Computed values

When Sc2FeRh4SiB2 (space group #127) is calculated with PBEsol, quasi-harmonic to first order, the mean linear thermal expansivity at 300 K calculated with the PBEsol functional is 8.2 ×10⁻⁶ K⁻¹, the DFT-PBEsol average linear TEC in the range 300–1000 K is 9.2 ×10⁻⁶ K⁻¹, the mode-averaged Grüneisen parameter at 300 K calculated with the PBEsol functional is 1.91 and the PBEsol thermal pressure coefficient at 300 K is 5.57 MPa/K.
When Cu2B2SeS3 (space group #5) is calculated with PBEsol, quasi-harmonic to first order, the mean linear thermal expansivity at 300 K calculated with the PBEsol functional is 7.8 ×10⁻⁶ K⁻¹, the DFT-PBEsol average linear TEC in the range 300–1000 K is 9.3 ×10⁻⁶ K⁻¹ and the mode-averaged Grüneisen parameter at 300 K calculated with the PBEsol functional is 1.21.
We ran PBEsol, quasi-harmonic to first order on CsPaSe3 (space group Pm-3m) and found that its mean linear thermal expansivity at 300 K calculated with the PBEsol functional is 4.3 ×10⁻⁶ K⁻¹ and its DFT-PBEsol average linear TEC in the range 300–1000 K is 4.6 ×10⁻⁶ K⁻¹.
We ran PBEsol, quasi-harmonic to first order on yttrium orthoniobate (YNbO4) (space group #13) and found that its mean linear thermal expansivity at 300 K calculated with the PBEsol functional is 7.6 ×10⁻⁶ K⁻¹, its DFT-PBEsol average linear TEC in the range 300–1000 K is 8.9 ×10⁻⁶ K⁻¹, its mode-averaged Grüneisen parameter at 300 K calculated with the PBEsol functional is 1.34 and its PBEsol thermal pressure coefficient at 300 K is 3.49 MPa/K.
We ran PBEsol, quasi-harmonic to first order on Ac2Ti2As2O3 (space group I4/mmm) and found that its mean linear thermal expansivity at 300 K calculated with the PBEsol functional is 8.3 ×10⁻⁶ K⁻¹, its DFT-PBEsol average linear TEC in the range 300–1000 K is 9.0 ×10⁻⁶ K⁻¹ and its mode-averaged Grüneisen parameter at 300 K calculated with the PBEsol functional is 1.08.
We ran PBEsol, quasi-harmonic to first order on La2SnTe3 (space group P42/nmc) and found that its mean linear thermal expansivity at 300 K calculated with the PBEsol functional is 13.6 ×10⁻⁶ K⁻¹, its DFT-PBEsol average linear TEC in the range 300–1000 K is 13.7 ×10⁻⁶ K⁻¹, its mode-averaged Grüneisen parameter at 300 K calculated with the PBEsol functional is 1.71 and its PBEsol thermal pressure coefficient at 300 K is 2.29 MPa/K.
We ran PBEsol, quasi-harmonic to first order on CaMg9O10 (space group #47) and found that its mean linear thermal expansivity at 300 K calculated with the PBEsol functional is 12.2 ×10⁻⁶ K⁻¹, its DFT-PBEsol average linear TEC in the range 300–1000 K is 14.4 ×10⁻⁶ K⁻¹ and its mode-averaged Grüneisen parameter at 300 K calculated with the PBEsol functional is 1.64.
We ran PBEsol, quasi-harmonic to first order on LiCo(CO3)2 (space group #163) and found that its mean linear thermal expansivity at 300 K calculated with the PBEsol functional is 17.9 ×10⁻⁶ K⁻¹, its mode-averaged Grüneisen parameter at 300 K calculated with the PBEsol functional is 1.41, its (1/a)(da/dT) at 300 K from PBEsol is 9.9 ×10⁻⁶ K⁻¹, its PBEsol thermal expansion coefficient of lattice parameter b at T = 300 K is 9.9 ×10⁻⁶ K⁻¹ and its PBEsol linear thermal expansion coefficient along the c axis at 300 K is 33.9 ×10⁻⁶ K⁻¹.
We ran PBEsol, quasi-harmonic to first order on CsCd3ScS5 (space group #160) and found that its mean linear thermal expansivity at 300 K calculated with the PBEsol functional is 9.6 ×10⁻⁶ K⁻¹, its DFT-PBEsol average linear TEC in the range 300–1000 K is 10.3 ×10⁻⁶ K⁻¹ and its mode-averaged Grüneisen parameter at 300 K calculated with the PBEsol functional is 1.00.
When LiSr2Mg2N3 (space group #194) is calculated with PBEsol, quasi-harmonic to first order, the mean linear thermal expansivity at 300 K calculated with the PBEsol functional is 15.1 ×10⁻⁶ K⁻¹, the DFT-PBEsol average linear TEC in the range 300–1000 K is 16.8 ×10⁻⁶ K⁻¹ and the mode-averaged Grüneisen parameter at 300 K calculated with the PBEsol functional is 1.62.
When Ba2B7O8N3 (space group C2) is calculated with PBEsol, quasi-harmonic to first order, the mean linear thermal expansivity at 300 K calculated with the PBEsol functional is 9.2 ×10⁻⁶ K⁻¹, the DFT-PBEsol average linear TEC in the range 300–1000 K is 10.3 ×10⁻⁶ K⁻¹ and the mode-averaged Grüneisen parameter at 300 K calculated with the PBEsol functional is 0.65.
In the lab, LuPO4 (zircon, I41/amd) shows a linear thermal expansion coefficient of 6.2 10⁻⁶/K (293 to 1273 K, dilatometer). We ran PBEsol, quasi-harmonic to first order on lutetium orthophosphate (LuPO4) (space group #88) and found that its mean linear thermal expansivity at 300 K calculated with the PBEsol functional is 7.4 ×10⁻⁶ K⁻¹, its DFT-PBEsol average linear TEC in the range 300–1000 K is 8.7 ×10⁻⁶ K⁻¹ and its mode-averaged Grüneisen parameter at 300 K calculated with the PBEsol functional is 1.43.
When CsCuS (space group #63) is calculated with PBEsol, quasi-harmonic to first order, the mean linear thermal expansivity at 300 K calculated with the PBEsol functional is 28.6 ×10⁻⁶ K⁻¹, the mode-averaged Grüneisen parameter at 300 K calculated with the PBEsol functional is 1.21 and the PBEsol thermal pressure coefficient at 300 K is 1.45 MPa/K.
We ran PBEsol, quasi-harmonic to first order on Cs4SrCl6 (space group #167) and found that its mean linear thermal expansivity at 300 K calculated with the PBEsol functional is 47.5 ×10⁻⁶ K⁻¹ and its mode-averaged Grüneisen parameter at 300 K calculated with the PBEsol functional is 1.75.
When Y3Tc5NiSi6 (space group #22) is calculated with PBEsol, quasi-harmonic to first order, the mean linear thermal expansivity at 300 K calculated with the PBEsol functional is 6.7 ×10⁻⁶ K⁻¹, the DFT-PBEsol average linear TEC in the range 300–1000 K is 7.4 ×10⁻⁶ K⁻¹, the mode-averaged Grüneisen parameter at 300 K calculated with the PBEsol functional is 1.33, the (1/a)(da/dT) at 300 K from PBEsol is 12.2 ×10⁻⁶ K⁻¹, the PBEsol thermal expansion coefficient of lattice parameter b at T = 300 K is -8.5 ×10⁻⁶ K⁻¹ and the PBEsol linear thermal expansion coefficient along the c axis at 300 K is 16.4 ×10⁻⁶ K⁻¹.
When CsWSbO6 (space group #46) is calculated with PBEsol, quasi-harmonic to first order, the mean linear thermal expansivity at 300 K calculated with the PBEsol functional is 4.7 ×10⁻⁶ K⁻¹, the DFT-PBEsol average linear TEC in the range 300–1000 K is 5.8 ×10⁻⁶ K⁻¹ and the mode-averaged Grüneisen parameter at 300 K calculated with the PBEsol functional is 0.76.
When Na2CaZn3As4 (space group Imm2) is calculated with PBEsol, quasi-harmonic to first order, the mean linear thermal expansivity at 300 K calculated with the PBEsol functional is 22.7 ×10⁻⁶ K⁻¹, the mode-averaged Grüneisen parameter at 300 K calculated with the PBEsol functional is 1.53 and the PBEsol thermal pressure coefficient at 300 K is 3.02 MPa/K.
We ran PBEsol, quasi-harmonic to first order on BeCN2 (space group #119) and found that its mean linear thermal expansivity at 300 K calculated with the PBEsol functional is 4.0 ×10⁻⁶ K⁻¹, its DFT-PBEsol average linear TEC in the range 300–1000 K is 6.4 ×10⁻⁶ K⁻¹, its mode-averaged Grüneisen parameter at 300 K calculated with the PBEsol functional is 0.52, its (1/a)(da/dT) at 300 K from PBEsol is 6.2 ×10⁻⁶ K⁻¹, its PBEsol thermal expansion coefficient of lattice parameter b at T = 300 K is 6.2 ×10⁻⁶ K⁻¹ and its PBEsol linear thermal expansion coefficient along the c axis at 300 K is -0.3 ×10⁻⁶ K⁻¹.
We ran PBEsol, quasi-harmonic to first order on MgB2O4 (space group Ama2) and found that its mean linear thermal expansivity at 300 K calculated with the PBEsol functional is 5.4 ×10⁻⁶ K⁻¹, its DFT-PBEsol average linear TEC in the range 300–1000 K is 7.8 ×10⁻⁶ K⁻¹ and its mode-averaged Grüneisen parameter at 300 K calculated with the PBEsol functional is 0.98.
We ran PBEsol, quasi-harmonic to first order on Sc4Pt7Ga6 (space group #229) and found that its mean linear thermal expansivity at 300 K calculated with the PBEsol functional is 10.2 ×10⁻⁶ K⁻¹, its DFT-PBEsol average linear TEC in the range 300–1000 K is 10.7 ×10⁻⁶ K⁻¹, its mode-averaged Grüneisen parameter at 300 K calculated with the PBEsol functional is 2.00 and its PBEsol thermal pressure coefficient at 300 K is 4.90 MPa/K.
When Rh4Pt2Al7 (space group #166) is calculated with PBEsol, quasi-harmonic to first order, the mean linear thermal expansivity at 300 K calculated with the PBEsol functional is 9.1 ×10⁻⁶ K⁻¹, the DFT-PBEsol average linear TEC in the range 300–1000 K is 9.9 ×10⁻⁶ K⁻¹, the mode-averaged Grüneisen parameter at 300 K calculated with the PBEsol functional is 1.93 and the PBEsol thermal pressure coefficient at 300 K is 5.07 MPa/K.
When LaTiSbO6 (space group #149) is calculated with PBEsol, quasi-harmonic to first order, the mean linear thermal expansivity at 300 K calculated with the PBEsol functional is 6.2 ×10⁻⁶ K⁻¹, the DFT-PBEsol average linear TEC in the range 300–1000 K is 7.4 ×10⁻⁶ K⁻¹ and the mode-averaged Grüneisen parameter at 300 K calculated with the PBEsol functional is 1.05.
We ran PBEsol, quasi-harmonic to first order on MgB2C2 (space group Pnnm) and found that its mean linear thermal expansivity at 300 K calculated with the PBEsol functional is 7.4 ×10⁻⁶ K⁻¹, its mode-averaged Grüneisen parameter at 300 K calculated with the PBEsol functional is 1.10, its PBEsol thermal pressure coefficient at 300 K is 2.52 MPa/K, its (1/a)(da/dT) at 300 K from PBEsol is 20.0 ×10⁻⁶ K⁻¹, its PBEsol thermal expansion coefficient of lattice parameter b at T = 300 K is 1.3 ×10⁻⁶ K⁻¹ and its PBEsol linear thermal expansion coefficient along the c axis at 300 K is 1.0 ×10⁻⁶ K⁻¹.